We ran r2SCAN meta-GGA on Cd1 F4 Tl2 (space group Pbam) and found that its volume is 18.7 Å³ per atom.
When Cu1 Te2 Y1 (space group P3m1) is calculated with r2SCAN meta-GGA, the volume is 28.2 Å³ per atom.